Within optB86b-vdW, a sheet of HfSTe (two layers, turned 180°, S over Te) (remark: doubtful) is found to have a work function of 4.82 eV.

Within MACE-MPA-0+D3(BJ) (machine-learned potential), a sheet of PbI₂ is found to have a formation energy of -0.89 eV/atom.

PtNi₂Cu (P3m1) was studied in PET-OMat-S (machine-learned potential), where its elastic constant C44 equals 49.72 GPa, its highest zone-centre vibration of the computed cell equals 269.5 cm⁻¹, its Poisson's ratio (Hill average) equals 0.333, its longitudinal speed of sound in a polycrystal equals 4.824 km/s, its transverse speed of sound in a polycrystal equals 2.414 km/s and its elastic Debye temperature equals 346.8 K.

Within DFT-PBE, TiHfCN (P4/mmm) (remark: doubtful: it includes the strain energy of another functional's geometry) is found to have a formation energy of -1.44 eV/atom.

Within optB88-vdW, TiPtSiGe (P2₁) (superlattice, 2/2 stacking) is found to have a volume of 16.5 Å³/atom.

AgPt (Pmmm) (3 + 3 superlattice) was studied in DFT-PBE, where its density of states within about 0.4 eV of the Fermi level equals 0.733 states/eV per atom.

Within MACE-MPA-0 (machine-learned potential), HfFeNi (P-4m2) (2 + 2 superlattice) is found to have a bulk modulus of 170 GPa.

Pb₂Sn₂TeSSe₂ (P4/mmm) (superlattice, 1/1 stacking) was studied in rev-vdW-DF2, where its shear modulus (Hill average) equals 26.48 GPa, its Young's modulus (Hill average) equals 66.68 GPa, its elastic constant C11 equals 80.15 GPa, its elastic constant C12 equals 49.23 GPa, its elastic constant C13 equals 10.30 GPa and its elastic constant C33 equals 115.3 GPa.

LaGaO₃ (Pm3̄m) was studied in DFT-PBE (remark: doubtful: it includes the strain energy of another functional's geometry), where its formation energy equals -2.55 eV/atom.

Co₂Pd₂BiSbAs₂ (Pmm2) (superlattice, 2/2 stacking) was studied in DFT-r2SCAN, where its formation energy equals -0.12 eV/atom.

TcNi (P4/nmm) (2 + 2 superlattice) was studied in DFT-PBE, where its volume equals 12.7 Å³/atom.

MgCu2Sn (P63/mmc) was studied in MACE-MPA-0 (machine-learned potential), where its bulk modulus equals 71 GPa.